Computed values

r2SCAN gives LaNb$_7$O$_{12}$ in P2$_1$/c a shear modulus of 96 GPa and a Young's modulus of 244 GPa. HSE06 predicts that Li$_3$Zn$_2$SbO$_6$ in C2/m (remark: without LO-TO splitting) has a highest optical phonon frequency at Γ of 653 cm⁻¹. r2SCAN gives ordered In$_{0.75}$Ga$_{1.25}$O$_3$ in Ia-3d a V/N of 11.1 Å3/atom. r2SCAN+rVV10 predicts that the (110) surface of YPtBi in F-43m has a surface energy σ of 1.31 J/m^2. r2SCAN+rVV10 gives Sc$_3$N$_2$S in P6$_3$/mmc a formation energy from the elements of -2.21 eV per atom. r2SCAN predicts that Cu2ZnSiTe4 in I-4 has a computed E$_{gap}$ of 0.73 eV. As measured, Cu2ZnSiTe4 (tetragonal, I-42m) has a band gap of 1.47 eV. r2SCAN predicts that Ag$_3$BO$_3$ in R32 has a magnetization M of 0.00 μB per atom. r2SCAN gives Sr3ZnTa2O9 in P-3m1 a V/N of 12.9 Å3/atom.